First-principles data

amorphous oxide with a metal composition of In:Ga:Zn = 1:3:6, Ga atom (bonded to 4 O; 3.72 Å from the defect) at an O vacancy holding two H (charge 0; as two H on metals; the missing O was bonded to 1 In, 1 Ga and 1 Zn; nearest metals Ga at 2.2 Å, Zn at 2.2 Å, In at 2.3 Å, Zn at 3.3 Å and Zn at 3.5 Å); HSE06 on r2SCAN geometries (remark: such values missed their lab check; a learned potential made the glass); gallium-71 quadrupolar coupling C_Q: -18.1 MHz